Within HISS + one-dimensional multiphonon theory with HSE06 coupling, a H interstitial defect (Hᵢ) in zinc-blende ZnSe (net spin 1 μB at charge 0 and 0 μB at charge -1) (remark: one charge is never the lowest (negative U); one vibration describes it poorly; such values missed their lab check badly, and real capture can be far faster) is found to have a direct multiphonon electron capture cross-section at 300 K, charge state 0 of 1.8e-14 cm².
The band of the O-H stretch of hydrogen-bonded OH bonded to two Hf (the higher in wavenumber of 2 such; one mode per cell) at the reacting site after the step N-H* + MoO2Cl2 → N-MoO2Cl* + HCl on monoclinic HfO₂(001) after amination, bearing bridging NH₂ at 3.8 nm⁻² and bridging OH at 3.8 nm⁻² (1.1 nm² cell) was studied in PBEsol (remark: not checked against measurements; the product may have lower forms; rough, from few k-points), where its absolute IR intensity A per cell (E ∥ surface, both directions summed) equals 3100 km/mol.
Within HSE06, Be on Si's site next to vanadium (V, which isn't a vacancy) on Si's site in 4H-SiC [P63mc] (4H polytype, charge 0, spin 1/2, on the hexagonal site of Si and the quasi-cubic site of Si, about C1 symmetry, nucleus: Si with 4 C at 1.86 to 1.90 Å, 1.86 Å from the atom with the most spin, the 3rd highest in isotropic coupling's size of 3 such) (remark: the isotropic part lacks core polarization) is found to have a ²⁹Si principal hyperfine coupling constant (smallest in magnitude) of 23.9 MHz, a ²⁹Si principal hyperfine coupling constant (intermediate in magnitude) of 24.1 MHz and a ²⁹Si A-tensor eigenvalue of greatest magnitude of 25.5 MHz.
A Ge–Ge defect pair (Ge_Zr–Ge_Zr) in monoclinic ZrO₂ (in its lowest form at each charge) was studied in HSE06 (remark: the supercell may bias an open shell's anisotropy; not checked against measurements), where its lowest eigenvalue of the elastic dipole tensor in charge state +1, with the Fermi level at the VBM (positive for lattice expansion) equals -24.3 eV, its intermediate principal value of the elastic dipole tensor (positive = expansive) for charge state +1, Fermi level at the VBM equals -11.6 eV and its largest principal elastic dipole component, q = +1, Fermi level referenced to and set at the VBM (positive sign for lattice dilation) equals 5.9 eV.
adsorbed SiHCl₃ on the mixed Co/Si-terminated (100) surface of CoSi with an ethylcyclopentadienyl (EtCp) precoverage of 1.9 per nm² (1.56 nm² cell) was studied in rev-vdW-DF2 (remark: this method missed its lab check on clean surfaces; it may split as it lands), where its adsorption energy, with more negative values meaning stronger binding equals -0.60 eV.
A Ta–Zn defect pair (Ta_Sn–Zn_Sn) in tetragonal rutile SnO₂ (in its lowest form at each charge) was studied in HSE06 (remark: the supercell may bias an open shell's anisotropy; not checked against measurements), where its P_min (q = 0), lowest principal value of the elastic dipole tensor P_ij (P > 0 for expansion) equals -5.3 eV, its intermediate eigenvalue of the elastic dipole tensor in charge state 0 (positive for lattice expansion) equals -2.5 eV and its largest eigenvalue of the defect force-dipole tensor at charge 0 (positive when the defect expands the lattice) equals 7.5 eV.
Within ωB97M-V/SMD//B3LYP-D4, the first transition state in the aqueous oxidation of the Si-Si bond of SiH3-SiH3 (a cluster model of silicon) by H2O2 (4 further explicit waters, etchant at 1 mol/L, multistep oxidation; at this point: Si-O forms and 2 H transfers) is found to have a WBI of the Si–Si bond to the leaving group of 0.97, an IAO partial charge of the central Si of 0.34 e and an IAO charge on the leaving Si of 0.48 e.
Within PBEsol, the band of the C-C stretch of CH3 bonded to C (mixed with the rock of CH3 bonded to C; the 2nd highest in wavenumber of 3 such; one mode per cell) at the reacting site after the step Si-H* + Mo(NtBu)2(NMe2)2 → Si-Mo(NtBu)2(NMe2)* + HNMe2 on H-terminated Si(100)-(2×1) (one H per dimer atom) (1.2 nm² cell) (remark: not checked against measurements; the product may have lower forms; rough, from few k-points) is found to have an absolute IR intensity A per cell (E ∥ surface, both directions summed) of 1.2 km/mol.
the reactant complex of the gas-phase ligand exchange SiH2(CH2CH3)(N(CH3)2) + Zn(C2H5)2 → SiH(CH2CH3)2(N(CH3)2) + ZnH(C2H5) (singlet) was studied in ωB97M-V//ωB97X-D3(BJ) (remark: not checked against measurements), where its ΔH(298 K) relative to separated reactants equals -31.0 kJ/mol.
Within r2SCAN, the recoil ejection of NH3 from the surface of initially bare β-Si3N4(10-10), then modified (added HF: 6.8 per nm²) (kick along the outward normal to the group NH3 as a whole, which has no covalent bonds to the surface and whose N lies 0.69 Å below the highest atom, 1.32 nm² cell at 0 K) (remark: not checked against measurements) is found to have a neutral NH₃ removal energy at frozen geometry of 0.55 eV.
a cluster of 5 Nb atoms on a single layer of 1T-HfS₂ (lowest flat-lying form) was studied in r2SCAN+rVV10, where its minimum Nb–Nb distance within the cluster equals 2.67 angstrom, its shortest adsorbate–S(surface) distance equals 2.33 angstrom, its cluster net charge from Bader analysis equals 3.47 e, its Hirshfeld net spin population N↑ − N↓ of the cluster equals 0.6 μ_B and its adhesion energy relative to the free cluster frozen in its supported geometry (positive = bound) equals 12.27 eV.
Within r2SCAN, a Ga atom (bonded to 4 O; 3.51 Å from the defect) at an O vacancy holding one H (charge -1; as H on metal; the missing O was bonded to 2 Ga and 1 Zn; nearest metals Ga at 1.3 Å, Ga at 1.7 Å, Zn at 2.1 Å, Ga at 3.0 Å and Ga at 3.5 Å) in amorphous oxide with a metal composition of In:Ga:Zn = 1:4:1 (remark: not checked against measurements; a learned potential made the glass; metals trap two of the electrons, and in HSE06 such forms are almost never as stable as charge +1; without the cell's charged background, about 0.2 eV higher per unit of positive charge; with the core hole its sign may differ) is found to have an initial-state Ga 1s core-level shift (CLS) from the mean Ga binding energy in the defect-free film of -0.03 eV and an initial-state ΔBE(Ga 1s) vs. the same atom without the defect of -0.07 eV.
A gain peak (mostly the scissor of NH2 bonded to Hf) in the infrared difference spectrum (after less before, reacting groups only, field normal to the surface, 20 cm-1 line width) of the step O-HfI3* + NH3 → O-HfI2(NH2)* + HI (earlier: HfI4 binds at O-H and loses I as HI) on SiO₂(101) (α-cristobalite, 4.9 single silanols/nm²) (1.6 nm² cell) was studied in r2SCAN+rVV10 (remark: such values missed their lab check in r2SCAN+rVV10; the product may have lower forms), where its harm. freq. equals 1532 cm⁻¹.
An ordered monolayer of the phosphonic acid C8H19O3P (R-PO(OH)2 → RPO3H* + ½ H2, R = octyl) on clean Pt(111) (4.28 molecules per nm², 2 per cell) was studied in rev-vdW-DF2 (remark: not checked against measurements), where its work function of the bare surface equals 5.99 eV.
Within r2SCAN, heavily bismuth-doped 4H-SiC (P6_3mc) with 1.56% carbon-site substitution (7.6×10²⁰ cm⁻³) (periodic array of neutral dopants, site beside 4 Si (hexagonal), at the undoped r2SCAN lattice, site symmetry 3m, no spin-orbit coupling) (remark: the same calculation in HSE06 missed its lab check; another form is close in energy, and other methods may prefer it) is found to have a theoretical ΔE_g (undoped host, same electron density, jellium background) of -0.006 eV, an electron effective mass from the plasma frequency (undoped host in jellium, same n) of 0.420 m0 and a Drude plasma frequency of the pristine host with the same electron concentration and a uniform compensating background of 1.58 eV.
CH₃/Ru(0001) precovered with dmbd at a density of 1.3 nm⁻² (1.59 nm² cell, dmbd: 2,3-dimethylbutadiene) was studied in RPBE//rev-vdW-DF2 (remark: the same calculation in rev-vdW-DF2 missed its lab check on clean surfaces), where its adsorption energy, with more negative values meaning stronger binding equals -1.63 eV.